Calculated properties

1. m-hafnium oxide, nearest-neighbor Ba_Hf–W_Hf pair, -2 charge state, S = 1, near-C1 symmetry: HSE06 net unpaired spin on all barium atoms combined 0.00 electrons, net unpaired spin on all hafnium atoms combined 0.08 electrons, net unpaired spin on all oxygen atoms combined 0.45 electrons, net unpaired spin on all tungsten atoms combined 1.47 electrons